DFT results

When defect complex of C_O and H near the interface of amorphous Al2O3 on amorphous In3GaZn2O8 (0.3 angstroms inside the Al2O3 (amorphous) from interface 1) is calculated with DFT-HSE06 (remark: one site in one model; this method missed its lab check), the isotropic C-13 hyperfine coupling of the atom with the most spin (charge state 0) is 47.7 MHz. When vacancy-assisted Zn migration in TaN (No. 189) (replacing tantalum, with a tantalum-site vacancy as its partner) is calculated with RPBE on r2SCAN geometries (remark: not checked against measurements; activation energies built on it missed their lab check), the migration barrier (within the (001) plane) is 3.53 eV, the upper bound on the migration barrier (in all three dimensions) is 4.55 eV and the top of the highest hop in which the guest moves (above the lowest guest-vacancy pair) is 3.47 eV. When the etch step SF6(g) → F (on 1 Hf) + SF5 (on 1 Hf and 1 O) (SF6 breaking its S-F bond) on bare amorphous HfO2 surface (1.19 nm² surface cell) is calculated with transition-state theory on HSE06-D3(BJ)//r2SCAN+rVV10 (remark: not checked against measurements; a lower path may exist; one patch of a glass that a learned potential made), the log10 of the rate of crossing the barrier in s⁻¹ (from the gas at 1 Torr, per free site, 25 °C) is -17.5, the log10 of the rate of crossing the barrier in s⁻¹ (from the gas at 1 Torr, per free site, 250 °C) is -8.3, the log10 of the rate of crossing the barrier in s⁻¹ (from the gas at 1 Torr, per free site, 600 °C) is -3.2, the log10 of the rate constant of crossing the barrier in s⁻¹ (from the adsorbed state, 25 °C) is -13.6, the log10 of the rate constant of crossing the barrier in s⁻¹ (from the adsorbed state, 250 °C) is -1.7 and the log10 of the rate constant of crossing the barrier in s⁻¹ (from the adsorbed state, 600 °C) is 4.7. We ran PBEsol + non-self-consistent spin-orbit coupling on rescaled r2SCAN geometries on a freestanding 0.65-nm-diameter nanowire oriented along the [0001] direction of Re (No. 194) (10 atoms/cell) and found that its density of states at the Fermi level is 0.944 states/(eV atom). When Sb on Cu's site in CuAl2 (I4/mcm) (rich limits set by the pure elements or spontaneous vacancies, ignoring other compounds) is calculated with PBEsol on r2SCAN geometries (remark: not checked against measurements), the solution energy (Cu-rich, Sb from bulk Sb) is 2.23 eV and the solution energy (Al-rich, Sb from bulk Sb) is 1.71 eV. When the reaction Si-N + H2 → Si-H + H-N of one molecule with one Si-N bond in hydrogenated a-SiCN containing 21 atom % H (Si46N32C26H28 supercell) (one 1.87 Å bond picked for low TS energy and forming Si–N–Si angles of 108° and 133°, with 3 N and 1 C on the attacked Si and 3 Si on the leaving N) is calculated with rev-vdW-DF2 on r2SCAN+rVV10 geometries (remark: barely checked against measurements; the glass is a bond-switching model; this glass's gap and easiest reactions may be those of defects; probably about 0.2 eV too low, to judge by coupled cluster on molecules), the transition-state energy (relative to the free gas and the empty glass) is 1.36 eV and the activation barrier (from the molecule's lowest state beside the bond) is 0.25 eV. We ran PBEsol on HSE06 geometries on a substitutional vanadium dopant in cubic diamond (C) (charge 0, spin 1/2, about D2d symmetry, nucleus: V with 12 C at 1.81 to 2.58 Å, part of the defect and with the most spin) (remark: not a gapped ground state in this method) and found that its net spin on the atom (in its Voronoi cell) is 0.840 electrons. When the short-circuited Ru(0001)/Pca2_1-Hf0.5Zr0.5O2(111)/Ru(0001) heterostructure (6 cation planes thick, ordered alloy, hcp Ru strained to fit the film, abrupt single-domain model, polarization counted from cubic fluorite, with Mo in place of the metal of the electrode's first plane at its top interface) is calculated with r2SCAN+rVV10 (remark: not checked against measurements), the difference between the polarities in the two interfaces' mean electron barrier (polarized up minus down) is -0.08 eV, the energy difference between the polarities (polarized up minus down) is 0.10 J/m² and the voltage on the top electrode that makes both polarities equally stable (to first order) is -0.14 V. We ran DFT-r2SCAN on an extra Ti atom in amorphous SiOₓ with x = 1.5 (charge 0, mean over cells) (remark: the glass is a bond-switching model; charge or spin leaves the guest in some cells) and found that its net spin moment (at the transition state of migration) is 2 μB, its distance from Ti to its nearest atom (at the transition state of migration) is 2.12 Å and its strain energy of the glass (at the transition state of migration) is 2.64 eV. When interstitial Mn in MgAl2O4 spinel (Fd-3m) is calculated with DD-RSH-CAM (remark: a lower state may be missing; less sure for a partly filled d or f shell; an unsure finite-size correction; the carriers may be the host's own; a charge may not be stable; the host's gap may be too wide; this method missed its lab check), the transition level above valence band (+5/+4) is 0.59 eV and the transition level below conduction band (+5/+4) is 8.64 eV. When a 4-layer GaSe stack in AbbA BccB AbbA BccB stacking order (registry given bottom first, anions in caps) is calculated with optB86b-vdW (remark: not checked against measurements; sensitive to the choice of valence shells), the interlayer binding energy (per interface) is 18.73 meV/Å². We ran DFT-r2SCAN on P bound to the Al vacancy in NbAl3 (No. 139) (most stable of the nonequivalent Al vacancy sites, P with 8 Al and 4 Nb neighbors) and found that its vibrational energy ħω of P in the fixed host (lowest of three modes) is 28 meV, its vibrational energy ħω of P in the fixed host (middle of three modes) is 29 meV and its vibrational energy ħω of P in the fixed host (highest of three modes) is 29 meV.